First-principles data

Calculations on Te substituting for P in In5P2As3 (space group C2) (1 in 6) with r2SCAN meta-GGA yield a lattice constant a of 13.62 Å, a lattice constant b of 6.097 Å, a lattice constant c of 9.637 Å, a mean distance from the doped site to its 4 nearest neighbours of 2.890 Å and a change in volume per atom of 3.419 %.
With r2SCAN meta-GGA, we obtain for Au$_6$In (space group P4/mmm) a lattice constant a of 4.074 Å and a lattice constant c of 8.165 Å.
With GGA-PBEsol, we obtain for Pt$_3$Au (space group C2/m) a lattice constant a of 4.812 Å, a lattice constant b of 2.779 Å and a lattice constant c of 9.405 Å.
Calculations on Ru substituting for In in CdIn2O4 (space group I41/amd) (1 in 8) with r2SCAN meta-GGA yield a lattice constant a of 6.475 Å, a lattice constant c of 9.168 Å, a mean distance from the doped site to its 6 nearest neighbours of 2.080 Å and a change in volume per atom of -1.282 %.
Calculations on Li$_3$NbO$_4$ (space group I4/mmm) with HSE06 hybrid DFT yield a lattice constant a of 4.088 Å, a lattice constant c of 8.525 Å, a density of 4.144 g/cm³, a mean distance to the nearest neighbour of 1.991 Å and a shortest distance between two atoms of 1.895 Å.
With GGA-PBEsol, we obtain for N substituting for C (site 1 of 3) in GeSi12C3 (space group Cm) (1 in 6) a lattice constant a of 24.02 Å, a lattice constant b of 3.552 Å, a lattice constant c of 6.167 Å and a change in volume per atom of 0.607 %.
Calculations on a $\mathrm{Pt_{Ag}}$ center (next to 12 Ag) in AuAg$_7$ (space group Fm$\bar{3}$m) (1 of 28 replaced) with r2SCAN meta-GGA yield a lattice constant a of 8.196 Å, a mean distance from the doped site to its 12 nearest neighbours of 2.880 Å and a change in volume per atom of -0.560 %.
With r2SCAN meta-GGA, we obtain for a $\mathrm{Ti_{Nb}}$ center in ordered Ta$_{0.5}$Nb$_{0.5}$W (space group F$\bar{4}$3m) (1 of 8 replaced) a lattice constant a of 6.440 Å, a mean distance from the doped site to its 8 nearest neighbours of 2.793 Å and a change in volume per atom of -0.248 %.
Calculations on Cu substituting for Cd in CdSnGe2O7 (space group Imma) (1 in 4) with HSE06 hybrid DFT yield a lattice constant a of 6.628 Å, a lattice constant b of 7.033 Å, a lattice constant c of 9.795 Å and a change in volume per atom of -1.234 %.
Calculations on Au substituting for Pt in Pt2B (space group P63/mmc) (1 in 16) with r2SCAN meta-GGA yield a lattice constant a of 2.951 Å, a lattice constant c of 10.29 Å, a mean distance from the doped site to its 3 nearest neighbours of 2.373 Å and a change in volume per atom of 1.078 %.
With r2SCAN meta-GGA, we obtain for a $\mathrm{Cl_{Se}}$ center (site 3 of 4) in MgCd$_5$Se$_4$Te$_2$ (space group P3m1) (1 of 12 replaced) a lattice constant a of 4.452 Å, a lattice constant c of 21.60 Å, a mean distance from the doped site to its 4 nearest neighbours of 2.840 Å and a change in volume per atom of 1.203 %.
Calculations on V10Si6C (space group P-31m) with r2SCAN meta-GGA yield a lattice constant a of 7.099 Å and a lattice constant c of 4.793 Å.
With r2SCAN meta-GGA, we obtain for a $\mathrm{Ni_{Fe}}$ center (site 2 of 2) in MnFe$_3$Al$_4$ (space group P4/mmm) (1 of 12 replaced) (remark: doubtful: the cells may be in different spin or electronic states, so their differences needn't come from the stated change) a lattice constant a of 2.904 Å, a lattice constant c of 11.98 Å, a mean distance from the doped site to its 8 nearest neighbours of 2.507 Å and a change in volume per atom of 2.902 %.
Calculations on a $\mathrm{Cu_{Cr}}$ center in L12-ordered CrPt$_3$ (1 of 8 replaced) with r2SCAN meta-GGA yield a lattice constant a of 3.890 Å, a mean distance from the doped site to its 12 nearest neighbours of 2.757 Å and a change in volume per atom of -0.278 %.
Calculations on Ir substituting for Pt in SrPt2Cd4 (space group P42/mnm) (1 in 8) with r2SCAN meta-GGA (remark: doubtful: the k-mesh, or the interpolation on it, may be too coarse) yield a lattice constant a of 8.330 Å and a lattice constant c of 4.424 Å.
With r2SCAN meta-GGA, we obtain for a $\mathrm{Zn_{Ga}}$ center (10-fold site) in ScIr$_2$Ga$_4$ (space group R$\bar{3}$m) (1 of 16 replaced) a lattice constant a of 4.315 Å, a lattice constant c of 20.86 Å, a mean distance from the doped site to its 10 nearest neighbours of 2.768 Å and a change in volume per atom of -0.082 %.
With HSE06 hybrid DFT, we obtain for Ag substituting for W (5-fold site) in La2W2O9 (space group P-1) (1 in 4) a lattice constant a of 7.108 Å, a lattice constant b of 7.370 Å, a lattice constant c of 7.430 Å and a change in volume per atom of 1.802 %.
Calculations on a $\mathrm{Au_{Mg}}$ center (site 2 of 3) in Mg$_6$LaCu$_2$ (space group P4/mmm) (1 of 24 replaced) with r2SCAN meta-GGA yield a lattice constant a of 4.292 Å, a lattice constant c of 10.44 Å, a mean distance from the doped site to its 12 nearest neighbours of 3.042 Å and a change in volume per atom of -1.757 %.
Calculations on a $\mathrm{Br_{Se}}$ center (next to 3 Hf) in Hf$_2$ZrS$_4$Se$_2$ (space group P3m1) (1 of 8 replaced) with r2SCAN+D3(BJ) yield a lattice constant a of 3.672 Å, a lattice constant c of 18.00 Å, a mean distance from the doped site to its 3 nearest neighbours of 2.777 Å and a change in volume per atom of -0.244 %.
With r2SCAN meta-GGA, we obtain for a $\mathrm{S_{P}}$ center in Ni$_3$P (space group P1) (1 of 8 replaced) a lattice constant a of 4.330 Å, a lattice constant b of 6.638 Å, a lattice constant c of 6.642 Å, a mean distance from the doped site to its 9 nearest neighbours of 2.286 Å and a change in volume per atom of 0.243 %.
With r2SCAN meta-GGA, we obtain for Mn$_2$Pt$_2$Ni$_7$ (space group C2/m) a lattice constant a of 8.152 Å, a lattice constant b of 3.648 Å, a lattice constant c of 9.315 Å, a density of 11.32 g/cm³, a mean distance to the nearest neighbour of 2.498 Å and a β of the conventional cell of 105.3 °.
With r2SCAN meta-GGA, we obtain for a $\mathrm{Sc_{Zr}}$ center in Hf$_2$ZrNbN$_4$ (space group R$\bar{3}$m) (1 of 4 replaced) a lattice constant a of 3.195 Å, a lattice constant c of 31.12 Å, a mean distance from the doped site to its 6 nearest neighbours of 2.284 Å and a change in volume per atom of -0.419 %.
Calculations on BaMg$_5$Au$_2$ (space group Immm) with r2SCAN meta-GGA yield a lattice constant a of 4.415 Å, a lattice constant b of 8.221 Å and a lattice constant c of 10.88 Å.
Calculations on a $\mathrm{Sb_{Zr}}$ center (next to 6 S) in Zr$_3$S$_3$Se$_2$Te (space group P3m1) (1 of 12 replaced) with r2SCAN+D3(BJ) yield a lattice constant a of 3.770 Å, a lattice constant c of 18.30 Å, a mean distance from the doped site to its 6 nearest neighbours of 2.631 Å and a change in volume per atom of 0.428 %.